| Compound | Space group | Theory | Electron effective mass [m_e] |
|---|---|---|---|
| NaSrCO3F | P-6m2, no. 187 | r²SCAN | 0.66 |